Computed values

When gaseous CuH(vtms) (name: hydrido(vinyltrimethylsilane)copper) is calculated with binary-encounter-Bethe (BEB) theory on G0W0 levels//ωB97X-D3(BJ) (remark: not checked against measurements), the total electron-impact ionization cross section at 70 eV is 21.5 Å², the total electron-impact ionization cross section at 100 eV is 21.2 Å², the total electron-impact ionization cross section at 200 eV is 17.6 Å², the total electron-impact ionization cross section at 500 eV is 10.9 Å² and the total electron-impact ionization cross section at 1000 eV is 6.81 Å².
When gaseous CoF (name: cobalt monofluoride) is calculated with binary-encounter-Bethe (BEB) theory on G0W0 levels//ωB97X-D3(BJ) (remark: not checked against measurements; a ground state's spin is unsure; spin-contaminated), the total electron-impact ionization cross section at 70 eV is 5.36 Å², the total electron-impact ionization cross section at 100 eV is 5.65 Å², the total electron-impact ionization cross section at 200 eV is 5.28 Å², the total electron-impact ionization cross section at 500 eV is 3.66 Å² and the total electron-impact ionization cross section at 1000 eV is 2.39 Å².